Computed values

[r2SCAN molecular dynamics] 4H-SiC(0001) with one H on each top Si atom, recoil ejection of C from the surface, C recoil of 21.06 eV, one trajectory, polar 50° from the outward normal, azimuth random among open directions, C 2.10 Å below the topmost atom with 4 bonds to surface Si atoms, 0.98 nm² cell, 0 K: force pulling the C atom back toward the surface at 47.19 fs = 1.22 eV/Å, force pulling the C atom back toward the surface at 56.82 fs = 0.74 eV/Å, force pulling the C atom back toward the surface at 68.33 fs = 0.43 eV/Å, force pulling the C atom back toward the surface at 80.17 fs = 0.25 eV/Å